Within HSE06 hybrid DFT, one added water molecule (whole or as two hydroxyls) in amorphous In-Zn oxide (In:Zn = 1:3) (at a site beside a void where it rests at charge 0 as two hydroxyls, with O bonded to Zn at 2.00 Å, Zn at 2.02 Å, Zn at 2.04 Å, and O bonded to In at 2.16 Å, Zn at 2.21 Å, Zn at 2.26 Å) (remark: a learned potential made the glass; not checked against measurements, and a related check on crystals missed; one site in one model) is found to have a reaction energy for dissociation of the molecule into two hydroxyls of -0.31 eV. Within HSE06 hybrid DFT, one extra H2O molecule (intact or dissociated into two OH groups) in amorphous In-Ga-Zn-O (In:Ga:Zn = 1:1:4) (at a site beside a void where it rests at charge 0 as two hydroxyls, with O bonded to Zn at 2.06 Å, Zn at 2.14 Å, In at 2.20 Å, and O bonded to Zn at 2.06 Å, In at 2.20 Å) (remark: a learned potential made the glass; not checked against measurements, and a related check on crystals missed; one site in one model) is found to have a reaction energy for dissociation of the molecule into two hydroxyls of -1.91 eV. Within HSE06 hybrid DFT, incorporated water (one molecule, as H2O or two hydroxyls) in InGaZnO4 glass cooled at 270 K ps⁻¹ (at a site beside a void where it rests at charge 0 as two hydroxyls, with O bonded to Zn at 2.00 Å, Zn at 2.06 Å, Ga at 2.11 Å, and O bonded to Zn at 2.06 Å, In at 2.11 Å) (remark: a learned potential made the glass; not checked against measurements, and a related check on crystals missed; one site in one model) is found to have a reaction energy for dissociation of the molecule into two hydroxyls of -0.14 eV. one added water molecule (whole or as two hydroxyls) in amorphous In-Ga-Zn oxide (In:Ga:Zn = 2:1:1) (at a site beside a void where it rests at charge 0 as two hydroxyls, with O bonded to In at 2.15 Å, In at 2.18 Å, In at 2.45 Å, and O bonded to Zn at 1.95 Å, In at 2.11 Å) was studied in DD-PBE0 (remark: a learned potential made the glass; not checked against measurements, and a related check on crystals missed; one site in one model), where its reaction energy for dissociation of the molecule into two hydroxyls equals -0.33 eV.